Calculated properties

Calculations on amorphous Sb29Ge6Te45Se20 with r2SCAN with HSE06's shift (remark: a learned potential made the glass) yield a refractive index at 1550 nm of 4.376.

With r2SCAN, we obtain for Sn0.46Si0.21W0.18Zn0.15Ox glass (remark: a learned potential made the glass) a static dielectric constant of 10.5.